Calculated properties

crystal	case	theory	remark	log10 θ_mol,eq (fractional, non-reactive) at 250 °C
a-SiO2 in the dried state (surface concentration of free OH: 1.4/nm²) with Si sites that are strained and exposed	bis(ethylcyclopentadienyl)ruthenium adsorbed on a full inhibitor layer of butanethiol (bound by BuSH → C4H9S* + H*; 0.7 per nm²), in-plane cell area 1.45 nm², pressure of the gas 10 Pa	transition-state theory on r2SCAN+rVV10	not checked against measurements; one patch of a glass that a learned potential made; the slab has a lower form; with estimated vibrations	-5.7
chlorinated (-111) surface of monoclinic HfO2 with terminal and bridging Cl coverages of 2.3 and 6.9 nm⁻², respectively	Mo(CO)6 adsorbed, in-plane cell area 1.31 nm², pressure of the gas 10 Pa	transition-state theory on optB88-vdW//r2SCAN+rVV10	not checked against measurements; includes the strain of a crowded layer	-8.1
bare W(110)	(cyclopentadienyl)tris(dimethylamido)hafnium adsorbed on a full inhibitor layer of ethanethiol (bound by EtSH → C2H5S* + ½ H2; 6.1 per nm²), 1.48 nm² cell, gas at 10 Pa	transition-state theory on optB88-vdW//r2SCAN+rVV10	not checked against measurements; with estimated vibrations	-9.0
clean (100)-oriented TiN surface	bis(ethylcyclopentadienyl)ruthenium adsorbed on a full inhibitor layer of p-toluidine (bound by toluidine → C7H8N* + ½ H2; 5.6 per nm²), in-plane cell area 1.78 nm², pressure of the gas 10 Pa	transition-state theory on optB88-vdW//r2SCAN+rVV10	not checked against measurements; with estimated vibrations	-7.9
bare Cu(111) slab	dichlorodimethylsilane adsorbed, in-plane cell area 0.88 nm², pressure of the gas 10 Pa	transition-state theory on optB88-vdW//r2SCAN+rVV10	not checked against measurements	-7.6